rev-vdW-DF2 predicts that PbGeBr$_{2}$Cl$_{2}$ [P2$_{1}$, #4] has a density ρ of 5.13 g/cm^3 and an energy above the convex hull of competing phases of 22 meV atom⁻¹. r²SCAN gives CsIn(CO$_{3}$)$_{2}$ [R-3c, #167] a net magnetization of 0.0 μ_B/atom.